Calculated properties

## gas-phase dissociative electron attachment e⁻ + RuMeF3 → RuF3 + CH3⁻
PBE0-D3(BJ)//ωB97X-D3(BJ) results
remark: not checked against measurements; a ground state's spin is unsure
0 K thermochemical threshold energy: 2.12 eV

## gas-phase dissociative electron attachment e⁻ + 1,3-C4F6 → CF2CFCCF2 + F⁻, parent molecule: hexafluoro-1,3-butadiene
CCSD(T)//ωB97X-D3(BJ) results
remark: not checked against measurements
0 K thermochemical threshold energy: 1.33 eV

## O⁻ formation from gaseous WO2H by electron-induced ion-pair dissociation, leaving W(O)H⁺
B2GP-PLYP-D3(BJ)//ωB97X-D3(BJ) results
remark: not checked against measurements
0 K thermochemical threshold energy: 13.95 eV

## dissociation of an isolated AsFBr molecule into AsBr and F⁻ upon capture of a free electron
ωB97M-V//ωB97X-D3(BJ) results
remark: not checked against measurements
0 K thermochemical threshold energy: 1.00 eV

## gas-phase dissociative ionization e⁻ + SnH2Et → SnHEt⁺ + H + 2 e⁻
ωB97M-V//ωB97X-D3(BJ) results
remark: not checked against measurements
0 K thermochemical threshold energy: 9.87 eV

## electron-induced cleavage of a free ScCl3(PH3) molecule into neutral ScCl3, the PH3⁺ fragment ion and 2 outgoing electrons
r2SCAN-D4//ωB97X-D3(BJ) results
remark: not checked against measurements
0 K thermochemical threshold energy: 10.58 eV

## gas-phase dissociative electron attachment e⁻ + Ta(O)Me2 → TaMe2⁻ + O
ωB97M-V//ωB97X-D3(BJ) results
remark: not checked against measurements; a ground state's spin is unsure
0 K thermochemical threshold energy: 7.68 eV

## gas-phase dissociative electron attachment e⁻ + MoO2Cl2(SMe2) → MoOCl2(SMe2) + O⁻
B2GP-PLYP-D3(BJ)//ωB97X-D3(BJ) results
remark: not checked against measurements; a ground state's spin is unsure
0 K thermochemical threshold energy: 4.48 eV

## dissociation of an isolated MoH2F4 molecule into MoHF4 and H⁻ upon capture of a free electron
ωB97M-V//ωB97X-D3(BJ) results
remark: not checked against measurements
0 K thermochemical threshold energy: 0.73 eV

## gas-phase dissociative ionization e⁻ + ZnMe(OPh) → ZnMe + OPh⁺ + 2 e⁻
B2GP-PLYP-D3(BJ)//ωB97X-D3(BJ) results
remark: not checked against measurements
0 K thermochemical threshold energy: 11.77 eV

## reaction SiFClBr2(g) + e⁻ → SiClBr2⁻(g) + F(g)
r2SCAN-D4//ωB97X-D3(BJ) results
remark: not checked against measurements
0 K thermochemical threshold energy: 3.45 eV

## gas-phase dissociative ionization e⁻ + InMe(vinyl) → InMe⁺ + C2H3 + 2 e⁻
CCSD(T)//ωB97X-D3(BJ) results
remark: not checked against measurements
0 K thermochemical threshold energy: 8.81 eV

## gas-phase dissociative ionization e⁻ + HiPr-amd → CH3CHNHC(CH3)NCH(CH3)2 + CH3⁺ + 2 e⁻, parent molecule: N,N'-diisopropylacetamidine
B2GP-PLYP-D3(BJ)//ωB97X-D3(BJ) results
remark: this method's mean absolute error is over its lab check's limit
0 K thermochemical threshold energy: 13.17 eV

## reaction TiCl(OH)3(g) + e⁻ → Ti(OH)3⁻(g) + Cl(g)
B2GP-PLYP-D3(BJ)//ωB97X-D3(BJ) results
remark: not checked against measurements
0 K thermochemical threshold energy: 4.07 eV

## gas-phase dissociative ionization e⁻ + SiMeBr → SiBr + CH3⁺ + 2 e⁻
ωB97M-V//ωB97X-D3(BJ) results
remark: not checked against measurements
0 K thermochemical threshold energy: 12.90 eV

## reaction ZnH(CF3)(g) + e⁻ → Zn(CF3)⁻(g) + H(g)
CCSD(T)//ωB97X-D3(BJ) results
remark: not checked against measurements
0 K thermochemical threshold energy: 1.58 eV